First-principles data

With r2SCAN+rVV10, we obtain for the random-alloy phase of ZnSn0.375Ge0.625As2 in I-42d an enthalpy of mixing of 6.7 meV/atom, a regular-solution coefficient of the mixing energy of 0.114 eV per shared site, a ρ of 5.45 g/cm3 and a deviation from Vegard's law, (V − V_Vegard)/V_Vegard of 0.1 %.
Calculations on the Fe_Mo defect in 3R-MoSe2 with r2SCAN+rVV10 with HSE06 band edges yield a PL FWHM (300 K, electron capture, initial charge 0) of 0.16 eV.